PbZnSeTe in P3m1 was studied in r2SCAN (remark: doubtful: the cell is unstable against strain in DFT), where its elastic constant C11 equals 64.97 GPa, its elastic constant C12 equals 23.81 GPa, its elastic constant C13 equals 12.02 GPa, its elastic constant C33 equals 32.38 GPa and its elastic constant C44 equals -10.98 GPa.